rSCAN run on orthorhombic ordered Ge0.5Si0.5C (space group Pmm2, #25) finished: near-Fermi-level density of states (DOS, window half-width ≈ 0.2 eV) = 0.236 states/eV per atom, average Fermi velocity = 7.959 10⁵ m/s
MS2 run on tetragonal tin cadmium sulfide SnCdS2 (space group P4/mmm, #123) finished: near-Fermi-level density of states (DOS, window half-width ≈ 0.2 eV) = 0.172 states/eV per atom
DFT-PBE run on orthorhombic zirconium tungsten ruthenium silicide Zr3WRu2Si3 (space group Amm2, #38), +1% isotropic strain within the (100) plane finished: near-Fermi-level density of states (DOS, window half-width ≈ 0.2 eV) = 0.373 states/eV per atom, total energy per atom referenced to zero strain = 2.878 meV atom⁻¹, average of the two in-plane principal stresses (tension taken as positive) = 2.905 GPa
DFT-PBEsol run on CdHg2 (space group P6/mmm) finished: near-Fermi-level density of states (DOS, window half-width ≈ 0.2 eV) = 0.316 states/eV per atom, unscreened plasma energy averaged over polarisation directions = 8.902 eV, in-plane Drude plasma frequency = 8.788 eV, intraband plasma frequency ωp (E ∥ c) = 9.126 eV, (ρλ)_avg over directions = 9.227 10⁻¹⁶ Ω m², resistivity–mean free path product in the basal plane = 9.758 10⁻¹⁶ Ω m²
WC run on orthorhombic ordered W0.6Mo0.4 (space group Fmmm, #69), biaxially strained by -3% in the (001) plane, cell otherwise fixed finished: near-Fermi-level density of states (DOS, window half-width ≈ 0.2 eV) = 0.530 states/eV per atom
DFT (r2SCAN) run on rhombohedral intermetallic W4Cr (space group R-3m, #166), -1% isotropic strain within the (11-20) plane finished: near-Fermi-level density of states (DOS, window half-width ≈ 0.2 eV) = 0.469 states/eV per atom, total energy per atom referenced to zero strain = 5.352 meV atom⁻¹, average of the two in-plane principal stresses (tension taken as positive) = -5.702 GPa
DFT-PBEsol run on B2 CoGa (space group Pm-3m) finished: near-Fermi-level density of states (DOS, window half-width ≈ 0.2 eV) = 0.597 states/eV per atom, average Fermi velocity = 2.774 10⁵ m/s
DFT-PBEsol run on rock-salt hafnium nitride (space group Fm-3m, #225), +2.4% isotropic strain within the (111) plane finished: near-Fermi-level density of states (DOS, window half-width ≈ 0.2 eV) = 0.303 states/eV per atom, average Fermi velocity = 10.73 10⁵ m/s, average of the two in-plane principal stresses (tension taken as positive) = 10.57 GPa